DFT results

| Formula | Symmetry | Functional | Result |
|---|---|---|---|
| Ti₃SnO₈ | Immm | HSE06 | magnetic moment 0.00 μB per atom |
| NaAgCu₂O₄ | P1̄ | r2SCAN+U | shear modulus 40 GPa; Young's modulus 107 GPa |
| GdFeO3 | P63cm | HSE06, on the structure from r2SCAN+U | electronic permittivity 4.59 |
| Cs2ZnSnTe4 | C2/c | r2SCAN+rVV10 | bulk modulus 19 GPa |